{"formula": "Y₆Al₃O (yttrium aluminum oxide)", "sg": "Cmc2₁", "xc": "r2SCAN+rVV10", "remark": "the magnetic order is undecided", "largest site-resolved magnetic moment [μ_B]": 0.07, "μ_0M_s [T]": 0.03, "abs((N_↑ − N_↓)/(N_↑ + N_↓)) at EF [%]": 9}
{"formula": "Ti2CoNi", "sg": "P4/mmm", "xc": "GGA-PBEsol", "largest site-resolved magnetic moment [μ_B]": 0.71, "μ_0M_s [T]": 0.00, "abs((N_↑ − N_↓)/(N_↑ + N_↓)) at EF [%]": 0.00, "E(lowest non-FM order) − E(FM) [meV per magnetic atom]": -6}